First-principles data

| Formula | Space group | Functional | Remark | Computed absorption edge offset above E<sub>g</sub> [eV] | Threshold energy for direct absorption of 10 per micrometer [eV] | Direct optical absorption coefficient α at λ = 589 nm [per μm] | Limiting efficiency of a 0.5-micrometre-thick solar cell based on the direct absorption spectrum [%] |
|---|---|---|---|---|---|---|---|
| monoclinic K<sub>3</sub>LaNd<sub>2</sub>Te<sub>6</sub> | C2/m | r2SCAN+rVV10 shifted to the HSE06 gap | 4f levels left out | 0.69 | 2.81 | 0.00 | 6.6 |
| TlRu(SO4)2 | C2/m | r2SCAN shifted to the HSE06 gap | - | 0.38 | 3.47 | 0.00 | 4.3 |
| tetragonal HgZnTe<sub>2</sub> | P-4m2 | r2SCAN+rVV10 shifted to the HSE06 gap | - | 0.05 | 2.24 | 7.4 | 28.8 |
| Y4RuCl4 | C2/c, no. 15 | r2SCAN+rVV10 shifted to the HSE06 gap | - | 0.21 | 1.56 | 32 | 27.0 |